Compound & Space group & Method & Remark & Result \\
\hline
sodium bromate & P2$_{1}$3 & r²SCAN & - & mean Bader effective charge Q$_{B}$ of Na 0.90 e; mean Bader effective charge Q$_{B}$ of Br 2.13 e; mean Bader effective charge Q$_{B}$ of O -1.01 e \\
Zr$_{2}$In$_{3}$ & P4/m & r²SCAN & - & minimum In–In interatomic distance 2.99 Å; Zr–In nearest-neighbor distance 2.99 Å \\
Mg$_{4}$IrAg & C2/m & r²SCAN & - & ε$_{2}$^inter(0.5 eV) 40; ε$_{2}$^inter(0.75 eV) 38; ε$_{2}$^inter(1 eV) 31; ε$_{2}$^inter(1.25 eV) 24; ε$_{2}$^inter(1.5 eV) 18; ε$_{2}$^inter(2 eV) 13 \\
Ti2NiP & P21/m & r²SCAN & - & resistivity–mean free path product along the worst axis 35.6 ×10⁻¹⁶ Ω m² \\
Ti & Cmcm & r²SCAN & - & hyperbolic window width 0.00 eV; mean imaginary part of the interband dielectric function from 800 to 2500 nm 38 \\
LaMgInSe$_{3}$ & Cmcm & r2SCAN+rVV10 & - & average Bader volume per La atom 22.2 Å^3; average Bader volume per Mg atom 6.4 Å^3; average Bader volume per In atom 30.9 Å^3; average Bader volume per Se atom 39.2 Å^3 \\
K2Np(BO3)2 & R-3m & r²SCAN & - & formation energy per atom -2.8 eV/atom \\
BiScV$_{2}$O$_{8}$ & P$\bar{3}$m1 & HSE & - & theoretical energy gap 4.0 eV \\
VWMo & I4mm & r²SCAN & - & real relative permittivity (n² − k²) at 633 nm -0.59; imaginary dielectric function ε$_{2}$(633 nm) 26 \\
KCo$_{4}$(PO$_{4}$)$_{3}$ & Pnnm & HSE & - & largest absolute integrated magnetization in any Co atomic sphere 2.62 μB \\
ScCo$_{4}$Ru & F$\bar{4}$3m & r²SCAN & metallic, and in good metals electrons carry most of the heat & ratio of bulk modulus to shear modulus 2.69; longitudinal wave speed c$_{L}$ 5.82 km s⁻¹; transverse elastic wave velocity v$_{t}$ 2.90 km s⁻¹; average sound speed v$_{avg}$ 3.25 km s⁻¹; θ$_{D}$ 414 K; minimum lattice thermal conductivity κ$_{min}$ 1.2 W/(m·K) \\
Ba$_{2}$CdAmO$_{6}$ & Fm$\bar{3}$m & r²SCAN & - & net magnetization 0.0 μB/atom \\
Cu$_{5}$F$_{8}$ & C2/m & r²SCAN & - & magnetization 0.21 T; electron spin polarisation at ε$_{F}$ -100 % \\
La$_{8}$AsTe$_{4}$S$_{3}$ & R$\bar{3}$m & r2SCAN+rVV10 & - & La 5d contribution to N(E$_{F}$) in states per eV per La atom 0.54; La 4f contribution to N(E$_{F}$) in states per eV per La atom 0.11; As 4s contribution to N(E$_{F}$) in states per eV per As atom 0.003; As 4p contribution to N(E$_{F}$) in states per eV per As atom 0.052; Te 5s contribution to N(E$_{F}$) in states per eV per Te atom 0.002; Te 5p contribution to N(E$_{F}$) in states per eV per Te atom 0.055 \\
Nb$_{2}$S$_{9}$ & P$\bar{1}$ & r2SCAN+rVV10 shifted to the HSE06 gap & - & theoretical optical absorption onset relative to E$_{g}$ 0.05 eV; photon energy hν at the 10 per micron onset of direct absorption 2.29 eV; direct optical absorption coefficient α at λ = 589 nm 1.5 per μm; η$_{max}$ of an ideal 0.5 μm thick solar cell (direct transitions only) 20.2 % \\
Ga4Al2O9 & P-3c1 & r²SCAN & - & shear modulus G 119 GPa; Young's modulus of elasticity 308 GPa; Poisson ratio 0.29; ρ$_{calc}$ 5.70 g/cc; bulk modulus under hydrostatic loading 241 GPa; universal anisotropy factor A$_{U}$ 0.29 \\